## hafnium zirconium titanium nitride (Hf₂ZrTiN₄) (P2/m, monoclinic), ε_biax = +2% in the (001) plane, all other strains zero
PET-OMat-S (machine-learned potential) results
strain-induced change in total energy: 14.96 meV/atom
mean in-plane stress (negative in compression): 10.16 GPa

## Fe7Ni (P-6m2), -3% uniaxial strain along [0001]
EAM (force field) results
strain-induced change in total energy: 3.332 meV/atom
longitudinal stress in uniaxial tension (+) or compression (−): -3.555 GPa

## indium phosphide (InP), ε_biax = +3% in the (001) plane, all other strains zero
GFN1-xTB (tight binding) results
strain-induced change in total energy: 20.31 meV/atom
mean in-plane stress (negative in compression): 3.790 GPa

## Pb₃S₂Se (I4/mmm, tetragonal), uniaxial strain ε = +1% along [001]
PBEsol results
strain-induced change in total energy: 1.126 meV/atom
longitudinal stress in uniaxial tension (+) or compression (−): 1.323 GPa

## MgSnCSe (R3m), -2.4% uniaxial strain along [11-20]
PBEsol results
strain-induced change in total energy: 2.770 meV/atom
longitudinal stress in uniaxial tension (+) or compression (−): -1.755 GPa

## Ni-In compound Ni₂In₃ (P3̄m1, trigonal), biaxial ε∥ = +1%, (0001) plane
LDA results
remark: doubtful
strain-induced change in total energy: 2.653 meV/atom

## tungsten molybdenum carbide (WMo₆C₇) (Cm, monoclinic), ε_biax = +2% in the (100) plane, all other strains zero
PET-OMat-S (machine-learned potential) results
strain-induced change in total energy: 19.76 meV/atom
mean in-plane stress (negative in compression): 14.55 GPa

## Ga2Al3BAs6 (P3m1), +1.5% shear strain between [11-20] and [1-100]
GFN1-xTB (tight binding) results
strain-induced change in total energy: 0.399 meV/atom
shear stress: 0.427 GPa

## hafnium tungsten oxide (HfWO₅) (Pm, monoclinic), ε_biax = +4.5% in the (100) plane, all other strains zero
PBEsol results
strain-induced change in total energy: 54.18 meV/atom
mean in-plane stress (negative in compression): 13.96 GPa

## strontium hafnium manganese oxide (Sr₂HfMnO₆) (P4/mmm, tetragonal), uniaxial strain ε = -2% along [001]
PET-OMat-S (machine-learned potential) results
remark: not the ground state
strain-induced change in total energy: 4.955 meV/atom
longitudinal stress in uniaxial tension (+) or compression (−): -6.261 GPa

## Ga4AlP2As3 (R3m), -2.25% biaxial strain in the (0001) plane
PBEsol results
strain-induced change in total energy: 12.86 meV/atom
mean in-plane stress (negative in compression): -4.149 GPa

## Co-Cu compound Co₇Cu (C2/m, monoclinic), uniaxial strain ε = -1% along [001]
MEAM (force field) results
strain-induced change in total energy: 0.645 meV/atom
longitudinal stress in uniaxial tension (+) or compression (−): -1.854 GPa

## ScSbSeTe₂ (R3m, rhombohedral), biaxial ε∥ = -2%, (0001) plane
LDA results
strain-induced change in total energy: 6.675 meV/atom
mean in-plane stress (negative in compression): -1.976 GPa

## TiRuIrAl (P4mm), +1.2% biaxial strain in the (110) plane
PBE results
strain-induced change in total energy: 5.179 meV/atom
mean in-plane stress (negative in compression): 4.841 GPa

## silver tin selenide (Ag₈SnSe₆) (Pmn2₁, orthorhombic), [010], [001] shear strain component = +3.6%
PET-OMAD-S (machine-learned potential) results
strain-induced change in total energy: 0.977 meV/atom
shear stress: 0.399 GPa

## SiGe (R3̄m, rhombohedral), biaxial ε∥ = -1.5%, (112̄0) plane
Tersoff (force field) results
strain-induced change in total energy: 5.875 meV/atom
mean in-plane stress (negative in compression): -3.017 GPa

## Sn₂GeSi₇ (Cm, monoclinic), biaxial ε∥ = +1%, (010) plane
PBE results
strain-induced change in total energy: 2.277 meV/atom
mean in-plane stress (negative in compression): 1.584 GPa

## scandium indium nitride (ScInN₂) (R3̄m, rhombohedral), uniaxial strain ε = -3% along [0001]
optB88-vdW results
strain-induced change in total energy: 10.55 meV/atom
longitudinal stress in uniaxial tension (+) or compression (−): -9.021 GPa

## rubidium gold selenide (RbAuSe) (Cmcm, orthorhombic), biaxial ε∥ = +2.4%, (100) plane
PET-OMat-S (machine-learned potential) results
remark: doubtful: it relaxed to a cell whose proportions differ from the given one's by over 8%
strain-induced change in total energy: 3.008 meV/atom
mean in-plane stress (negative in compression): 0.502 GPa

## tin silicide (Sn₃Si₇) (R3m, rhombohedral), biaxial ε∥ = -1.6%, (0001) plane
PET-OMat-S (machine-learned potential) results
strain-induced change in total energy: 5.640 meV/atom
mean in-plane stress (negative in compression): -2.353 GPa

## BaCaTi2O6 (Fm-3m), +2% biaxial strain in the (110) plane
PET-OMAD-S (machine-learned potential) results
strain-induced change in total energy: 10.30 meV/atom
mean in-plane stress (negative in compression): 6.684 GPa

## SnPbGe2 (P-4m2), -0.5% biaxial strain in the (110) plane
PW91 results
strain-induced change in total energy: 0.266 meV/atom
mean in-plane stress (negative in compression): -0.301 GPa

## mercury zinc sulfide (HgZn₃S₄) (P4̄m2, tetragonal), biaxial ε∥ = -1.2%, (001) plane
PBEsol results
strain-induced change in total energy: 1.459 meV/atom
mean in-plane stress (negative in compression): -0.959 GPa

## Al₄N₃P (Pm, monoclinic), biaxial ε∥ = +1%, (001) plane
PET-MAD-S 1.6 (machine-learned potential) results
strain-induced change in total energy: 2.283 meV/atom
mean in-plane stress (negative in compression): 2.919 GPa

## Fe-Pt-Ni compound Fe₂Pt₃Ni₃ (P4mm, tetragonal), biaxial ε∥ = +2%, (001) plane
PET-OMat-S (machine-learned potential) results
strain-induced change in total energy: 7.008 meV/atom
mean in-plane stress (negative in compression): 3.999 GPa

## Nb₄AsP₃ (Cm, monoclinic), ε_biax = +3% in the (001) plane, all other strains zero
MACE-MPA-0 (machine-learned potential) results
strain-induced change in total energy: 34.18 meV/atom
mean in-plane stress (negative in compression): 10.26 GPa

## hcp Co (P63/mmc), +2% uniaxial strain along [0001], other dimensions held
MACE-MPA-0 (machine-learned potential) results
strain-induced change in total energy: 5.107 meV/atom
longitudinal stress in uniaxial tension (+) or compression (−): 7.315 GPa

## SnGeO2 (P4/nmm), +1.6% biaxial strain in the (001) plane, other dimensions held
r²SCAN+rVV10 results
strain-induced change in total energy: 5.087 meV/atom
mean in-plane stress (negative in compression): 3.512 GPa

## zirconium titanium oxide (ZrTi₂O₆) (C2, monoclinic), biaxial ε∥ = +1.5%, (100) plane
CHGNet 0.3.0 (machine-learned potential) results
strain-induced change in total energy: 1.055 meV/atom
mean in-plane stress (negative in compression): 0.712 GPa

## In5Al3P7As (Cm), +3% biaxial strain in the (001) plane, other dimensions held
GFN1-xTB (tight binding) results
strain-induced change in total energy: 19.10 meV/atom
mean in-plane stress (negative in compression): 3.916 GPa

## indium gallium nitride (InGaN₂) (P3m1, trigonal), uniaxial strain ε = +2.4% along [0001]
GFN1-xTB (tight binding) results
strain-induced change in total energy: 3.526 meV/atom
longitudinal stress in uniaxial tension (+) or compression (−): 3.191 GPa

## YScN2 (C2/m), +3% biaxial strain in the (001) plane, other dimensions held
PBEsol results
strain-induced change in total energy: 29.83 meV/atom
mean in-plane stress (negative in compression): 11.78 GPa